dried amorphous SiO2, with strained, exposed Si and 1.4 free OH per nm², reaction O-H* + RuCp2 → O-Ru(C5H5)* + CpH (RuCp2 = bis(cyclopentadienyl)ruthenium), 1.45 nm² cell by optB88-vdW//r²SCAN+rVV10 (remark: not checked against measurements; one patch of a glass that a learned potential made; the slab has a lower form) => reaction energy (from the separated reactants to the adsorbed products) 0.09 eV, reaction energy (from the separated reactants to the separated products) 1.65 eV, desorption energy of the gaseous product 1.56 eV
Ru (0001), bare, bis(cyclopentadienyl)dimethylhafnium adsorbed on a full inhibitor layer of 3-hexyne (bound by hexyne → C6H9* + ½ H2; 3.2 per nm²), 1.57 nm² cell, gas at 10 Pa by transition-state theory on rev-vdW-DF2//r²SCAN+rVV10 (remark: not checked against measurements; with estimated vibrations) => log10 of the equilibrium fractional coverage by the intact molecule, ignoring reactions (250 °C) -9.2
amorphous HfO2 with 6.7 OH/nm², reaction O-H* + GaCl3 → O-GaCl2* + HCl, 1.19 nm² cell, gas at 10 Pa by transition-state theory on optB88-vdW//r²SCAN+rVV10 (remark: r2SCAN+rVV10 missed its lab check on sticking probabilities; a by-product's leaving isn't counted; a lower path may exist; an upper limit; includes a surface proton's move; one patch of a glass that a learned potential made; the adsorbed product is no minimum; the products lie above the transition state; the saddle covers only an earlier part of the step; with estimated vibrations) => log10 of the net rate per site in s⁻¹, ignoring competing reactions (150 °C) -1.1, log10 of the net rate per site in s⁻¹, ignoring competing reactions (250 °C) 1.5, log10 of the net rate per site in s⁻¹, ignoring competing reactions (350 °C) 3.2, log10 of the net rate per site in s⁻¹, ignoring competing reactions (450 °C) 4.0
bare TiN(100), reaction [C6H5O3P]H* + MoCl5 → [C6H5O3P]MoCl4* + HCl at a full inhibitor layer of phenylphosphonic acid (bound by PhPO3H2 → PC6H6O3* + ½ H2; 4.5 per nm²), less one molecule per cell,, 1.78 nm² cell by optB88-vdW//r²SCAN+rVV10 (remark: not checked against measurements; an unconfirmed saddle; the adsorbed precursor is ionized, so this holds only at about one per cell) => activation barrier (from the adsorbed state) 2.19 eV
Cu (110), bare, reaction [C4H9S]* + MoCl5 → Cl* + [C4H9S]MoCl4 at a full inhibitor layer of butanethiol (bound by BuSH → C4H9S* + ½ H2; 5.6 per nm²), less one molecule per cell,, 1.08 nm² cell by optB88-vdW//r²SCAN+rVV10 (remark: not checked against measurements; from a constrained structure, not a true saddle; the top may be a constrained point on the way into the layer) => transition-state energy (relative to the separated reactants) -0.99 eV
bare W(110), MoO2Br2 adsorbed on a full inhibitor layer of bis(dimethylamino)dimethylsilane (bound by SiMe2(NMe2)2 → SiC4H12N* + C2H6N*; 1.3 per nm²), less one molecule per cell,, 1.48 nm² cell, gas at 10 Pa by transition-state theory on rev-vdW-DF2//r²SCAN+rVV10 (remark: not checked against measurements; with estimated vibrations) => log10 of the equilibrium fractional coverage by the intact molecule, ignoring reactions (400 °C) 0.0